{"compound": "hcp Ru (11-21)[1-100] symmetric tilt grain boundary containing Ga", "system": "optimal segregation site, A = 0.84 nm² per solute atom", "method": "DFT-r2SCAN", "smallest Ga-Ru spacing around the Ga solute [Å]": 2.53, "Bader charge of the gallium solute [e]": 0.43, "V_Voronoi of the Ga solute [Å^3]": 13.9}